According to the study of a defect (r²SCAN, against HSE06's band edges), N on the O site in rubidium gallium oxide RbGaO2 [R-3m, rhombohedral] has a defect's formation energy in mid-gap, under the growth that favours it of 2.60 eV. According to r2SCAN, Cs2S2O6 [P63mc] has a density of 3.47 g/cm³, an energy above competing phases of 18 meV/atom and a cohesive energy of 4.22 eV/atom. As measured, Cs2S2O6 (hexagonal K1_2, P6322) has a density of 3.49 g/cm³. At the r2SCAN level, the rubidium sodium aluminum oxide Rb2Na3AlO4 [C2, monoclinic] shows a volume of 16 Å³/atom. At the r²SCAN+rVV10 level, BeB2C2(100) [Pmmn, orthorhombic] shows a surface energy of 1.2 J/m2. According to r2SCAN, Eu2O2Br [I4/mmm, tetragonal] has an energy of formation of -3.0 eV/atom. At the DFT code (PBEsol) level, Si: the Si(001) surface with 1 Cl and 2 F added, and 1 Si removed, structure f8e49b shows an energy from the start of 0.23 eV. At the DFT code (PBE-D4) level, the SiO2 cancrinite framework at a temperature of 360 K and a pressure of 8 bar (adsorptive: pure Cl2) shows a heat of adsorption of 45.1 kJ/mol, a barrier through the crystal of 0.434 RT and a log10 of the Henry constant in mmol/(g bar) of 2.72. According to VASP (r²SCAN), InP doped with zinc to a concentration of 9×10¹⁴ cm⁻³ at a strain of +0.36% (remark: the next with an even envelope) has a splitting to the next level of 16.6 meV. According to r2SCAN, the lanthanum nickel boride LaNi2B2 [I4/mmm, tetragonal] has an energy of formation of -0.4 eV/atom. At the r2SCAN level, Bi2O2Te [I4/mmm, tetragonal] shows an energy of formation of -1.0 eV/atom. At the r²SCAN+rVV10 level, the lanthanum cobalt germanide LaCoGe [P4/nmm, tetragonal] shows a largest atomic moment of 1.30 μB, a magnetisation of 0.00 T, a size of the spin polarisation at Fermi level of 0.0 % and a lead of parallel spins over the best other order of -33 meV per magnetic atom. According to r²SCAN+D4, YOI [P4/nmm] has an energy of formation of -3.0 eV/atom. According to r²SCAN+rVV10, the sodium lead fluoride Na2PbF6 [P-31m, trigonal] has a net moment of 0.0 μB/atom. At the r2SCAN level, intermetallic HfCoSn [P-62m, hexagonal] shows a volume of 17 Å³/atom. At the DFT code (PBE) level, the Ir Σ5(310) GB with Hf shows a segregation energy of -1.56 eV per solute, an embrittling potency of -1.01 eV per solute, a segregation energy of the least bound solute of -1.56 eV and a boundary expansion of 1.08 Å. According to r2SCAN, the (001) surface of RaNi12B6 [Cmc21] (no spin) has a surface energy of 1.9 J/m2. At the r2SCAN level, LaBe3N3 [Pm-3n] shows a volume of 9 Å³/atom. According to r2SCAN, the yttrium niobium nitride YNb2N4 [C2/m, monoclinic] has a density of 5.90 g/cm³, an energy above competing phases of 18 meV/atom, a cohesive energy of 6.52 eV/atom and a states at Fermi level of 0.27 per eV per atom. According to HSE (33% exact exchange) defect energies in mass action, GaSb grown in a hydrogen ambient (10^−3 bar, 520 °C, anion share 0) with Ge at a doping level of 10^20.45 cm⁻³ and given a post-growth anneal at 350 °C (remark: in holes, at the solubility limit) has a log10 of the doping limit per cm³ of 20.13. At the r²SCAN+rVV10 level, the bismuth zirconium sulfide Bi2Zr2S7 [R-3m, rhombohedral] shows an energy of formation of -1.1 eV/atom. At the r2SCAN level, the praseodymium rhodium phosphide PrRh2P2 [P4/nmm, tetragonal] shows an energy of formation of -1.2 eV/atom. According to PBE, ThCr2Si2-type KNi2Se2(103) (NM calculation) has a surface energy of 0.2 J/m2. According to r2SCAN, Cu2SiSe3 [P-1] has a theoretical least direct gap of 1.49 eV. At the r2SCAN level, the palladium platinum tin phosphide PdPt4SnP [P4/mmm, tetragonal] shows a theoretical band gap of 0.0 eV.